CaSrO2 [P4/mmm] / r2SCAN+D3(BJ) / theoretical band-gap energy 3.85 eV
AlInSb2 [P3m1], biaxial ε_∥ = -0.75%, (0001) plane / HSE06 / theoretical band-gap energy 1.09 eV
Ta2Ba2Se2OF2 [I4/mmm] / HSE06 / N(E) within ~0.2 eV of E_F 0.249 states/eV per atom
VHfSi2O7 [C2] / CHGNet 0.3.0 (machine-learned potential) (remark: without LO-TO splitting) / ω_max(Γ) 1019 1/cm
ZnBeS2 [R3m], biaxial ε_∥ = +1.6%, (0001) plane / MACE-MPA-0 (machine-learned potential) / E(ε) − E(0) 4.447 meV atom⁻¹ / mean in-plane normal stress in the tension-positive convention 2.526 GPa
SnPb5Te6 [C2/m] / HISS / theoretical lowest direct bandgap 0.991 eV / directional harmonic mean hole mass ⟨1/m_h*⟩⁻¹ 0.107 mₑ / Voigt–Reuss–Hill shear modulus 28.97 GPa / Young's modulus E in the Hill approximation 71.39 GPa / VRH Poisson's ratio 0.232 / polycrystalline P-wave velocity 3.256 km s⁻¹
KNa2POS3 [Cm], +1.5% biaxial strain in the (001) plane / PBEsol / low-frequency dielectric constant 8.0
La3Fe2RuCo6 [C2/m] / HSE12 / net spin moment 1.30 Bohr magnetons per atom
Mg6TeS5 [Cm] / PET-OMAD-S+D3(BJ) (machine-learned potential) / max. Γ phonon freq. (computed cell) 405.0 1/cm
HgPbTeSe [Cm] / PET-MAD-S 1.6 (machine-learned potential) (remark: without LO-TO splitting) / ω_max(Γ) 167 1/cm
SrPbF6 [R-3], +4.5% shear strain between [1-100] and [11-20] / PBEsol (remark: doubtful: the cells may differ in a second way, such as a distortion that only some of them made, so their differences needn't come from the stated change) / low-frequency dielectric constant 5.3
AlInP2 [I-42d], biaxial ε_∥ = -3%, (001) plane / rVV10 / theoretical band-gap energy 1.65 eV [experiment: Al0.5In0.5P (alloy, F-43m): smallest direct gap = 2.61 eV (film, 6e+17 carriers per cm³, p-type cladding layer in laser structure, photoreflectance)]
HgYAuGa [F-43m] / HSE06 / N(E) within ~0.2 eV of E_F 0.327 states/eV per atom / Voigt–Reuss–Hill shear modulus 16.80 GPa / Young's modulus E in the Hill approximation 47.17 GPa / C11 94.93 GPa / C12 75.42 GPa / C44 24.18 GPa
TiTaCu2 [Fm-3m] / PBEsol / N(E) within ~0.2 eV of E_F 1.236 states/eV per atom / Fermi velocity averaged over the Fermi surface 2.035 10⁵ m/s / Voigt–Reuss–Hill shear modulus 28.53 GPa / Young's modulus E in the Hill approximation 81.26 GPa / C11 189.7 GPa / C12 172.9 GPa
MoHfB2 [Amm2], at the lattice parameters of TaMoB2 / r2SCAN+SOC / theoretical band-gap energy 0.00 eV
Al4AsSb3 [P3m1] / LDA / average volume per atom 26.8 Å³ per atom